DFT results

We ran GGA-PBEsol on Al$_3$AsSb$_2$ (Imm2, No. 44) (remark: doubtful) and found that its orientationally averaged electronic relative permittivity ε$_r$,∞ is 11.45 and its long-wavelength index of refraction (isotropic average) is 3.383.
We ran DFT-LDA on willemite-II Si3N4 (I-43d) (at 6 GPa) and found that its orientationally averaged electronic relative permittivity ε$_r$,∞ is 4.666. As measured, Si3N4 (amorphous) at ambient pressure has an electronic permittivity of 3.8.
When SrCaPI (Pmm2, No. 25) is calculated with GGA-PBEsol (remark: doubtful), the orientationally averaged electronic relative permittivity ε$_r$,∞ is 4.838.
When GaAl3P2As2 (Pm) (+0.8% uniaxial strain along [001]) is calculated with GGA-PBEsol (remark: doubtful), the orientationally averaged electronic relative permittivity ε$_r$,∞ is 9.659 and the long-wavelength index of refraction (isotropic average) is 3.108.
When CaC2-III (C2/m) is calculated with GGA-PBEsol, the orientationally averaged electronic relative permittivity ε$_r$,∞ is 4.084 and the long-wavelength index of refraction (isotropic average) is 2.021. Measurements on CaC2 (tetragonal, I4/mmm) find a refractive index of 1.75 (at 589 nm, single value).
We ran RPBE on GaN and found that its orientationally averaged electronic relative permittivity ε$_r$,∞ is 5.730, its long-wavelength index of refraction (isotropic average) is 2.394 and its linear birefringence (e-ray index minus o-ray index) is 0.042. As measured, GaN (P63mc) has an electronic permittivity of 5.5 and a refractive index of 2.4 (hexagonal).
When ZnSiN2 (R3m) is calculated with GGA-PBE (remark: doubtful), the orientationally averaged electronic relative permittivity ε$_r$,∞ is 6.302.
We ran DFT-LDA on cubic SrTiO3 (Pm-3m) (+1.2% uniaxial strain along [111]) and found that its orientationally averaged electronic relative permittivity ε$_r$,∞ is 6.404. In experiments on unstrained SrTiO3 (perovskite, Pm-3m), the electronic permittivity is 5.2.
We ran r2SCAN+D3(BJ) on β-HfNCl (+2.4% biaxial strain parallel to (0001)) and found that its orientationally averaged electronic relative permittivity ε$_r$,∞ is 4.782.
When Sr$_2$AlBiO$_6$ (Fm$\bar{3}$m, No. 225) (same cell size and shape as Sr$_2$AlTaO$_6$) is calculated with GGA-PBE (remark: doubtful), the orientationally averaged electronic relative permittivity ε$_r$,∞ is 4.676.
When wurtzite AlP (P63mc) (+2% uniaxial strain along [11-20]) is calculated with r²SCAN, the orientationally averaged electronic relative permittivity ε$_r$,∞ is 7.389. Experimentally, unstrained AlP (F-43m) has an electronic permittivity of 7.5 (300 K).
We ran PBE+D3(BJ) on InGa$_3$SeS$_3$ (P3m1, No. 156) (under uniaxial strain of -1% in the [0001] direction) (remark: doubtful) and found that its orientationally averaged electronic relative permittivity ε$_r$,∞ is 7.127.